α-cristobalite-type SiO2(101) with a surface fluorine concentration of 4.9 × 10¹⁸ atoms m⁻², C atom (in C2H6N; bonded to 3 H and N; one of 2 alike) of reacted ZrCp(NMe2)3 (split into C9H17FN2Zr (with F from the slab, with no bond to the surface) and C2H6N (on Si)), θ = 0.61 nm⁻² by PBEsol ΔSCF on r²SCAN+rVV10 geometries (remark: not checked against measurements; other products may be lower) → carbon 1s binding energy minus that of carbon bonded to 3 hydrogen atoms and one nitrogen atom in gaseous ZrCp(NMe2)3 0.36 eV